First-principles data

crystal, space group, system, theory, remark, lowest q = 0 optical phonon frequency ν_opt (minus sign if imaginary) [cm⁻¹]
MoSe2 (molybdenum(IV) selenide), -, freestanding sheet, PET-MAD-S 1.6 (machine-learned potential), -, 145.8
cinnabar mercury(II) telluride, -, pressure: 1 GPa, MACE-MPA-0 (machine-learned potential), -, 25.14
Ba2PbZrO6, "P4/mmm, #123", -, MACE-MPA-0 (machine-learned potential), -, 62.80
Li2MgSb2O7, I4/mmm, -, SevenNet-l3i5+D3(BJ) (machine-learned potential), -, -196.5
LiAgAuSn, "F-43m, #216", -, GGA-PBEsol, -, 102.4
In2GaP3, "Imm2, #44", -, GGA-PBEsol, -, 67.22
MnFeNi6, "Pmm2, #25", -, MACE-MPA-0 (machine-learned potential), -, 127.5
α-sodium aluminum dioxide, -, "(0001) biaxial strain, ε = +2.4%", GGA-PBE, doubtful, 183.5